Calculated properties

DFT-r2SCAN predicts that a MgAg2SiTe4(1 0 0) slab [I-42m] (thickness t = 12.6 Å) has an electron affinity of 4.8 eV.
PET-OMAD-S (machine-learned potential) gives substitutional P on the S site in V5S4 [I4/m] (1 of 12 replaced) a substitution energy of 0.5 eV.
GW (G0W0@r2SCAN) gives a neutral Cr antisite on the Fe site in iron chromite (FeCr2O4) [Cmcm] (42-atom simulation cell) a theoretical gap between filled and empty levels of 1.127 eV.
r2SCAN+D3(BJ) gives O substituting for N (site 2 of 2) in B3N2As [R32] (25% O) a lattice constant a of 4.315 Å, a lattice constant c of 29.14 Å, a mean distance from the doped site to its 3 nearest neighbours of 1.515 Å and a change in volume per atom of -1.552 %.